With HSE, we obtain for the (110) surface of Ir2PtNiAl4 (P4mm) (8.3 Å film) a work function of 4.98 eV.
With HSE, we obtain for the (0001) surface of Mg3Au2Ag2 (R-3m) (6.7 Å film) (remark: doubtful) a work function of 3.74 eV.
With MS1, we obtain for the (100) face of tetragonal AlHf$_4$P (I422, No. 97) (13.1 Å thick) a work function of 3.12 eV.
With SCAN+rVV10, we obtain for the (100) face of tetragonal GaAgAu$_2$Ba (I$\bar{4}$m2, No. 119) (8.9 Å thick) a work function of 3.56 eV.
With rVV10, we obtain for a sheet of MnCo2Se6 (C2/m) (2 layers) a work function of 5.46 eV.
Calculations on the (11$\bar{2}$0) face of hexagonal AlTaTiN (P$\bar{6}$m2, No. 187) (6.0 Å thick) with HSE yield a work function of 3.51 eV.
With HSE, we obtain for the (110) face of cubic PtSrRa$_2$O$_6$ (Fm$\bar{3}$m, No. 225) (9.1 Å thick) a work function of 5.03 eV.
With HSE, we obtain for the (100) face of orthorhombic Zr$_3$As$_2$ (Pnma, No. 62) (10.5 Å thick) a work function of 3.77 eV.
Calculations on the (110) surface of Ge2SnTe4 (C2/m) (7.7 Å film) with r²SCAN yield a work function of 4.71 eV.
Calculations on the (0001) face of trigonal CdSb$_2$ (P$\bar{3}$m1, No. 164) (21.9 Å thick) with r2SCAN+D4 yield a work function of 5.07 eV.
Calculations on the (001) face of orthorhombic CuAg$_4$ (Cmcm, No. 63) (8.0 Å thick) with LDA yield a work function of 4.37 eV.
Calculations on the (110) face of tetragonal CuAgHf$_2$ (P4mm, No. 99) (7.0 Å thick) with GGA-PBEsol yield a work function of 4.21 eV.
Calculations on the (001) face of monoclinic Pt$_2$Rh$_2$Ti$_3$ (C2/m, No. 12) (12.6 Å thick) with SG4 yield a work function of 4.34 eV.
With r²SCAN, we obtain for the (100) surface of Au6Ag2Zn3 (C2/m) (13.9 Å film) a work function of 4.65 eV.
Calculations on the (101) face of tetragonal NiSc$_5$Mg$_4$ (P4/mmm, No. 123) (12.6 Å thick) with r2SCAN+rVV10 yield a work function of 3.50 eV.
With GGA-PBEsol, we obtain for the (001) face of monoclinic Pd$_2$Eu$_5$ (C2/c, No. 15) (11.4 Å thick) a work function of 2.92 eV.
With HSE12, we obtain for the (110) face of orthorhombic CuHf$_3$C (Cmcm, No. 63) (12.6 Å thick) a work function of 3.16 eV.
With GGA-PBEsol, we obtain for the (10-10) surface of CaLa2Te3 (P-3m1) (3.9 Å film) a work function of 3.77 eV.
Calculations on the (101) face of tetragonal Al$_4$Ag (I4/mmm, No. 139) (11.4 Å thick) with mBEEF yield a work function of 4.35 eV.
With r²SCAN, we obtain for the (110) face of tetragonal Ir$_4$Mn (I4/m, No. 87) (8.5 Å thick) (remark: not the ground state) a work function of 5.20 eV.
Calculations on the (100) face of tetragonal NiCoIr$_2$ (I$\bar{4}$m2, No. 119) (7.2 Å thick) with GGA-PBEsol yield a work function of 5.32 eV.
With r²SCAN, we obtain for the (110) face of monoclinic Co$_2$Fe$_3$Mn$_2$ (C2/m, No. 12) (3.8 Å thick) a work function of 4.17 eV.
With GGA-PBEsol, we obtain for the (100) face of tetragonal Zn$_2$Mg$_2$Sr (I4/mmm, No. 139) (6.6 Å thick) a work function of 3.25 eV.
Calculations on the (0001) face of hexagonal NiPd$_3$ (P6$_3$/mmc, No. 194) (4.4 Å thick) with r²SCAN yield a work function of 5.04 eV.